First-principles data

Q: What does DFT (PBEsol) give for the (11-20) surface of WC-type NbN [P-6m2] (7.3 Å film)?
A: The surface energy per unit area is 3.21 J/m2.

Task: estimate the DFT-LDA result for aluminum antimonide (AlSb).
Answer: frequency of the highest optical mode at Γ in the computed cell 346.7 1/cm